Calculated properties

RPBE ΔSCF on r2SCAN+rVV10 geometries gives a surface W atom (bonded to 10 W, and to Cl of the adsorbate; 0.1 Å above the adsorbate-free surface's top heavy atom) beside intact adsorbed HCl on clean W(110) surface (adsorption density 0.88 nm⁻²) (remark: its lab check passed, but had no case like this; at best metastable, as a reacted form is lower) a W 4f7/2 binding energy (referenced to the Fermi level, calibrated to one measured line) of 31.27 eV and a W 4f7/2 binding energy shift relative to the substrate peak of -0.12 eV.